bare AlN(10-10), surface Al atom (bonded to 3 N, and to N of the adsorbate; level with the adsorbate-free surface's top heavy atom) beside intact adsorbed SiH3(NiPr2), coverage 1.08 per nm² by r²SCAN ΔSCF on r²SCAN+rVV10 geometries (remark: its lab check passed, but had no case like this; its calibration, in a metal, may not carry over; at best metastable, as a reacted form is lower) -> Al 2p3/2 binding energy (referenced to the vacuum level of the adsorbate-free surface, calibrated to one measured line) 78.07 eV
Ta in Im-3m, no. 229, Nb randomly substituted for Ta, 6.0 for every 100 atomic sites of the perfect crystal by r²SCAN on PBEsol geometries -> rough proportion of the projected density of states (PDOS) at the Fermi energy due to tantalum 95 %, rough proportion of the projected density of states (PDOS) at the Fermi energy due to niobium 5 %
diamond cubic Si, pair made of a substitutional bismuth atom and a silicon interstitial (Bi_Si–Si_i), charge 0, spin 1/2, about Cs symmetry, nucleus: Si with 4 Si at 2.32 to 2.37 Å, 5.11 Å from the atom with the most spin, mean of 2 alike by PBEsol on HSE06 geometries -> atomic spin population (Voronoi partitioning) 0.023 electrons
In-Ga-O in the amorphous phase (In:Ga at. ratio 2:1), O atom (of a hydroxyl; neighbours Ga at 1.93 Å (which has 6 O), In at 2.08 Å (5 O); H at 1.011 Å; 1.01 Å from the defect) at an O vacancy holding two H (charge +2; as one H on metal and a hydroxyl; the missing O was bonded to 2 In and 2 Ga; nearest metals Ga at 1.8 Å, Ga at 1.9 Å, In at 2.7 Å, In at 3.2 Å and Ga at 3.5 Å) by HSE06 ΔSCF on r²SCAN geometries (remark: a learned potential made the glass; includes a lasting rearrangement of the glass; without the cell's charged background, about 0.2 eV higher per unit of positive charge) -> XPS chemical shift ΔEb of the O 1s level relative to its mean in the defect-free film 1.32 eV
Ga-Zn-O in the amorphous phase (Ga:Zn at. ratio 1:2), O atom (neighbours Ga at 1.86 Å (which has 4 O), Ga at 1.91 Å (3 O), Zn at 1.99 Å (4 O); 2.02 Å from the defect) at an O vacancy (charge 0; the missing O was bonded to 1 Ga and 3 Zn; nearest metals Ga at 1.4 Å, Zn at 2.0 Å, Zn at 2.4 Å, Zn at 2.5 Å and Ga at 3.4 Å) by r²SCAN ΔSCF (remark: not checked against measurements; a learned potential made the glass; includes a lasting rearrangement of the glass) -> XPS chemical shift ΔEb of the O 1s level relative to its mean in the defect-free film -0.36 eV
N diffusion toward the bulk at the Ru(10-11) surface, initial state: most stable subsurface site down to 2.15 Å, final state: most stable site 2.15–4.3 Å deep, moving atom: the most weakly adsorbed of 3 N per cell (4.5 nm⁻²), others remain adsorbed by BEEF-vdW on rescaled rev-vdW-DF2 geometries (remark: not checked against measurements; not the effective barrier, as the route passes a lower minimum that would trap the atom) -> transition-state energy relative to the initial state, excluding zero-point energy 1.83 eV
gaseous Mo(CO)4(py), name: tetracarbonyl(pyridine)molybdenum by G0W0@ωB97X-D3(BJ)//ωB97X-D3(BJ) (remark: not checked against measurements) -> binding energy of the occupied level numbered 19 from the HOMO, degenerate sets counted once 18.1 eV, binding energy of the occupied level numbered 20 from the HOMO, degenerate sets counted once 18.4 eV, binding energy of the occupied level numbered 21 from the HOMO, degenerate sets counted once 18.8 eV, binding energy of the occupied level numbered 22 from the HOMO, degenerate sets counted once 21.6 eV, binding energy of the occupied level numbered 23 from the HOMO, degenerate sets counted once 25.3 eV, binding energy of the occupied level numbered 24 from the HOMO, degenerate sets counted once 26.3 eV
aqueous-phase scission of the Si-N linkage of the cluster Si(NH2)(OH)2-NH2 (model for Si3N4) by HO2⁻, keeping the anion's O-O bond unbroken, 1 M etchant, 3 more waters treated explicitly, associative channel by ωB97M-V/SMD//B3LYP-D4 (remark: this method missed its lab check) -> free energy of the pre-reaction complex with respect to the isolated reactants at 25 °C 12.8 kJ mol⁻¹, ΔG of TS1 for Si-O bond formation at 25 °C with respect to the separate reactants 31.2 kJ mol⁻¹, ΔG(INT1, adduct) at 25 °C relative to separated reactants 15.7 kJ mol⁻¹, Gibbs free energy change from the isolated reactants to the second transition state (involving 2 H transfers) at 25 °C 32.9 kJ mol⁻¹, Gibbs free energy change from the separated reactants to the second intermediate, an adduct, at 25 °C -1.4 kJ mol⁻¹, free energy of the third transition state (Si-N bond breaking) with respect to the isolated reactants at 25 °C 8.7 kJ mol⁻¹